1. tetragonal YNiP2 in I-4m2, No. 119: MACE-MPA-0 (machine-learned potential) volume per atom 16.9 Å³/atom
2. Hg2Zn3Se3Te2 in Cm: DFT-r2SCAN volume per atom 27.5 Å³/atom
3. orthorhombic Fr3KBr4 in Cmmm, No. 65: PET-MAD-S 1.6+D3(BJ) (machine-learned potential) (remark: doubtful: it relaxed to a cell whose proportions differ from the given one's by over 8%) volume per atom 46.3 Å³/atom
4. Sc8C4Sb2AsP in Imm2: DFT-r2SCAN volume per atom 17.1 Å³/atom
5. Sc8AsP3Sb4 in I4/mmm: MACE-MPA-0 (machine-learned potential) volume per atom 22.5 Å³/atom
6. monoclinic Sc4Se3S3 in C2/m, No. 12: HSE06+D3 volume per atom 23.0 Å³/atom
7. hexagonal KHfCl3 in P63/mmc, No. 194: MACE-MPA-0 (machine-learned potential) volume per atom 26.5 Å³/atom
8. orthorhombic Mg8S3O2SeTe2 in Pmm2, No. 25: DFT-r2SCAN volume per atom 22.0 Å³/atom
9. ZrS2I2 in C2/m: HSE06+D3 volume per atom 32.3 Å³/atom
10. monoclinic WMo2SSe5 in Cm, No. 8: HSE06+D3 volume per atom 19.8 Å³/atom
11. tetragonal Zn2SeTe in I-42d, No. 122: DFT-HSE06 volume per atom 26.0 Å³/atom
12. orthorhombic Ba2IrO3 in Immm, No. 71: r2SCAN+D3(BJ) volume per atom 17.3 Å³/atom
13. PdPtAg2O4 in P2/m: DFT (LDA) volume per atom 12.8 Å³/atom
14. BaSn2O3 in C2/c: DFT-HSE06 volume per atom 21.0 Å³/atom
15. monoclinic Ta4VB6 in P2/m, No. 10: DFT-PBEsol volume per atom 10.2 Å³/atom
16. AlGa5Si6P6 in Cm: BEEF-vdW volume per atom 20.8 Å³/atom
17. BaSrIr4CuSb3 in I212121: PET-OMat-S (machine-learned potential) volume per atom 21.9 Å³/atom
18. orthorhombic KNaO in Cmmm, No. 65: SevenNet-0+D3(BJ) (machine-learned potential) volume per atom 20.1 Å³/atom
19. trigonal K2SrPbGe2O7 in P3, No. 143: DFT-r2SCAN volume per atom 18.1 Å³/atom
20. orthorhombic Mg5S3Se2 in Immm, No. 71: PET-OMat-S (machine-learned potential) volume per atom 19.0 Å³/atom
21. hexagonal Sc2N in P63mc, No. 186: r2SCAN+D3(BJ) volume per atom 15.8 Å³/atom
22. tetragonal Fe6InGe in P4/mmm, No. 123: DFT-PBEsol volume per atom 12.3 Å³/atom
23. tetragonal RhNi4 in I4/mmm, No. 139: DFT-PBEsol volume per atom 11.1 Å³/atom
24. hexagonal Y6NiSi2 in P-62m, No. 189: DFT-r2SCAN volume per atom 24.8 Å³/atom